DFT results

| Crystal | Symmetry | System | Method | Remark | Result |
|---|---|---|---|---|---|
| ZrPdNiAl intermetallic | F-43m, cubic | - | r2SCAN meta-GGA | - | formation enthalpy -0.69 eV per atom |
| potassium ytterbium chloride K<sub>2</sub>YbCl<sub>4</sub> | I4/mmm, tetragonal | - | PET-OMat-S (machine-learned potential) | without LO-TO splitting | maximum zone-center phonon frequency (no LO-TO splitting) 271 cm⁻¹ |
| Pb2Fe2OS2F2 | I4/mmm | -1% biaxial strain in the (001) plane | HISS | - | net magnetic moment μ 0.89 μB per atom |
| Ga5AlP2As4 | R3 | +3.6% uniaxial strain along [1-100], other dimensions held | SevenNet-0 (machine-learned potential) | without LO-TO splitting | maximum zone-center phonon frequency (no LO-TO splitting) 354 cm⁻¹ |
| In2GaAlAs4 | P-4m2 | on the lattice of In2GaAlSb4 | r2SCAN meta-GGA | - | average nearest-neighbor distance 2.720 angstrom; average As-site bond length (4 nearest neighbors) 2.754 angstrom |
| tantalum gallium indium carbide Ta<sub>4</sub>GaInC<sub>2</sub> | P-6m2, hexagonal | - | GGA-PBEsol | - | density of electronic states g(E) within roughly 0.2 eV on either side of the Fermi level 0.396 states/eV per atom; VRH shear modulus G 117.9 GPa; modulus of elasticity (Hill average) 295.9 GPa; second-order elastic constant C<sub>11</sub> 345.6 GPa; second-order elastic constant C<sub>12</sub> 103.3 GPa; second-order elastic constant C<sub>13</sub> 148.2 GPa |
| CsRb2NbSe3Te | Cm | +3% uniaxial strain along [010] | GGA-PBEsol | - | strain energy per atom 1.317 meV/atom; uniaxial stress (tension positive) 0.345 GPa |
| tellurium dioxide | Fdd2, orthorhombic | shear strain of +1.5% between the [100] and [010] directions | r2SCAN meta-GGA | - | lowest optical phonon frequency at Γ (imaginary shown as negative) 143.0 cm⁻¹ |
| SnPtS2Se2 | P-3m1 | +2% biaxial strain in the (0001) plane | r2SCAN+D3(BJ) | - | length of lattice vector a 3.760 angstrom; lattice constant c 11.10 angstrom; calculated density 6.546 g/cc; average nearest-neighbor distance 2.560 angstrom; min. Pt–1NN distance 2.520 angstrom; maximum distance from Pt to its first-shell neighbors 2.520 angstrom |
| V3Rh2Pt | P4/mmm | - | HSE06 hybrid DFT | - | lowest optical phonon frequency at Γ (imaginary shown as negative) 75.51 cm⁻¹ |
| Fe<sub>7</sub>Al<sub>2</sub> intermetallic | P-3m1, trigonal | - | CHGNet 0.3.0 (machine-learned potential) | - | cell volume per atom 11.7 Å3/atom |
| Tl2SnCd2Te4 | C2/m | - | GGA-PBEsol | - | direction-averaged hole mass m<sub>h</sub> (harmonic mean) 0.263 m0; VRH shear modulus G 12.39 GPa; modulus of elasticity (Hill average) 32.09 GPa; ν<sub>H</sub> 0.295; longitudinal sound velocity v<sub>l</sub> (polycrystalline) 2.412 km s⁻¹ |